Q: What does HSE06 hybrid DFT give for Sn2Zn2SeTe3 [Cmmm]?
A: The calculated band-gap energy is 0.00 eV.

Task: estimate the LAK result for C7H8N4Te [#4] (-3% biaxial strain in the (010) plane, other dimensions held).
Answer: calculated band-gap energy 1.83 eV

Task: estimate the PBEsol+DMFT result for Co2NbNiSi5 [#156] (+0.5% uniaxial strain along [1-100]).
Answer: calculated band-gap energy 0.00 eV

Q: What does HSE06+D3(BJ) give for C20H19NO4 [P-1] (-1.2% biaxial strain in the (010) plane)?
A: The calculated band-gap energy is 2.69 eV.

Q: What does DFT (PBEsol) give for CuScSe3Zn [#8]?
A: The calculated band-gap energy is 0.59 eV.

Task: estimate the DFT (PBEsol) result for BaNiP2V [#119] (+1% biaxial strain in the (001) plane).
Answer: calculated band-gap energy 0.00 eV

Q: What does r2SCAN meta-GGA give for As2Ca3MgN2Zn2 [#6]?
A: The calculated band-gap energy is 0.90 eV.

Task: estimate the r2SCAN meta-GGA result for Ca2Nb2O7 [C2/m] (+2% biaxial strain in the (001) plane).
Answer: calculated band-gap energy 4.52 eV
In the lab, unstrained Ca2Nb2O7 (phase not stated) shows a band gap of 4.3 eV (powder).

Task: estimate the GW (G₀W₀@r²SCAN) result for Hf2ZrSnS8 [P1].
Answer: calculated band-gap energy 1.62 eV

Q: What does DFT (PBEsol) give for Ti5TaSiC3 [P3m1]?
A: The calculated band-gap energy is 0.00 eV.

Q: What does HSE06 hybrid DFT give for SrY2S3 [P-3m1] (P-3m1 order with 33% unlike pairs)?
A: The calculated band-gap energy is 0.00 eV.

Q: What does HSE06 hybrid DFT give for In4AsPSb2 [I-4] (+0.75% shear strain between [001] and [110])?
A: The calculated band-gap energy is 0.48 eV.